Calculated properties

SG4 run on Sc2NiIn2Sn4 [Cmmm, orthorhombic], (100) surface, 8.5 Å thick film finished: workfunction = 4.09 eV
DFT-PBEsol run on Au5CuBi4, film with its surfaces parallel to the (110) planes, thickness ≈ 12 Å, As substituted for the outermost Bi finished: workfunction = 4.71 eV
vdW-DF3-opt2 run on Mg2HfZr3N6 [C2/m, monoclinic], (010) surface, 14.3 Å thick film finished: workfunction = 3.26 eV
DFT-r2SCAN run on AuAg4In, film with its surfaces parallel to the (100) planes, ~13 Å thick, indexed on the ordered crystal's axes finished: workfunction = 4.13 eV
HISS run on Ba2NiCu [R3m], (11-20) surface, 8.6 Å film finished: workfunction = 2.40 eV
DFT-PBEsol run on Pd2Cu7 [P-31m, trigonal], (0001) surface, 12.5 Å thick film finished: workfunction = 4.90 eV
DFT-PBEsol run on ZrMo3C2N2 [C2/m, monoclinic], (010) surface, 5.9 Å thick film finished: workfunction = 3.70 eV
BEEF-vdW run on Sc3Ru2Co [Cmmm, orthorhombic], (010) surface, 19.9 Å thick film finished: workfunction = 4.33 eV
DFT-HSE06 run on Zr4RhGa [I422, tetragonal], (100) surface, 6.6 Å thick film finished: workfunction = 3.34 eV
DFT-PBEsol run on Cu4Al [P21/m, monoclinic], (100) surface, 8.4 Å thick film finished: workfunction = 4.32 eV
DFT-r2SCAN run on Sr2PdAl [R3m, rhombohedral], (11-20) surface, 17.4 Å thick film finished: workfunction = 2.89 eV
DFT-r2SCAN run on PuIr2Si2 [P4/nmm, tetragonal], (100) surface, 6.1 Å thick film (remark: not the ground state) finished: workfunction = 4.05 eV
vdW-DF2 run on SrPd2InSn, film with its surfaces parallel to the (100) planes, slab thickness of about 9 Å, indexed in the ordered cell, Sn atoms nearest the surface replaced with Pb finished: workfunction = 4.02 eV
DFT (LDA) run on CaScTiPt2 [I-4m2], (100) surface, 13.1 Å film finished: workfunction = 3.65 eV
DFT-PBEsol run on FePSe [P21/c, monoclinic], (001) surface, 7.9 Å thick film finished: workfunction = 4.95 eV
DFT-PBEsol run on IrPdGe2 [Pmn21, orthorhombic], (100) surface, 10.9 Å thick film finished: workfunction = 4.70 eV
DFT-HSE06 run on Ag4Cu [I4/m, tetragonal], (100) surface, 9.5 Å thick film (remark: doubtful) finished: workfunction = 3.94 eV
DFT-PBEsol run on Au6GeBi2 [P-3m1, trigonal], (0001) surface, 5.8 Å thick film finished: workfunction = 4.88 eV
DFT-r2SCAN run on Sc4FeGa, film with its surfaces parallel to the (010) planes, slab thickness of about 12 Å, indexed in the ordered cell, Sc atoms nearest the surface replaced with Mg finished: workfunction = 3.62 eV
DFT-PBEsol run on MgHfZn [P4/nmm], (100) surface, 6.4 Å film finished: workfunction = 3.63 eV
DFT-HSE06 run on NiSeS [P213], (001) surface, 11.3 Å film finished: workfunction = 4.78 eV
rMS-RPBEl run on Rh2CoSe6, film with its surfaces parallel to the (100) planes, slab thickness of about 9 Å, indexed in the ordered cell, Se atoms nearest the surface replaced with S finished: workfunction = 5.01 eV
DFT-PBEsol run on RhPd2In6 [P-3m1, trigonal], (11-20) surface, 4.5 Å thick film finished: workfunction = 4.31 eV
MS-B86bl run on MoPd3 [R-3m, rhombohedral], (11-20) surface, 8.2 Å thick film finished: workfunction = 4.38 eV
DFT-r2SCAN run on LaPtPdAl2 [P4/nmm, tetragonal], (100) surface, 8.7 Å thick film finished: workfunction = 3.88 eV
DFT-HSE06 run on TiMo2Al2, film with its surfaces parallel to the (100) planes, ~10 Å thick, indexed on the ordered crystal's axes finished: workfunction = 4.21 eV
HSE03 run on Y2Rh2Zn [Immm, orthorhombic], (010) surface, 5.8 Å thick film finished: workfunction = 3.36 eV
HSE12 run on PtB, film with its surfaces parallel to the (100) planes, thickness ≈ 8 Å, Ni substituted for the outermost Pt finished: workfunction = 4.84 eV
DFT-PBEsol run on TiCoAl2 [R-3m, rhombohedral], (11-20) surface, 5.5 Å thick film finished: workfunction = 3.90 eV
BEEF-vdW run on La3PdSn3Ge2 [P-62m, hexagonal], (10-10) surface, 19.8 Å thick film finished: workfunction = 2.89 eV
HISS run on MgGa2 [P63/mmc, hexagonal], (0001) surface, 6.8 Å thick film (remark: doubtful: the cells may differ in a second way, such as a distortion that only some of them made, so their differences needn't come from the stated change) finished: workfunction = 3.78 eV
HISS run on Sc2InN, film with its surfaces parallel to the (10-10) planes, ~14 Å thick, indexed on the ordered crystal's axes finished: workfunction = 3.43 eV